Calculated properties

formula, space group, functional, energy relative to the Pna21 phase [meV per atom]
MgZnO2, "P3m1, #156", MACE-MPA-0+D3(BJ) (machine-learned potential), 4.86